DFT (PBE) predicts that TiGe in P6₃/mmc has a bulk modulus of 81 GPa. r²SCAN+D3(BJ)-ATM predicts that ordered Hf₀.₅Zr₀.₅O₂ in Pmmn has a bulk modulus of 200 GPa.